Simulation summary

rhombohedral In2Cr3O12 [No. 148] was studied in r2SCAN meta-GGA, where its magnetic moment equals 0.00 μB per atom.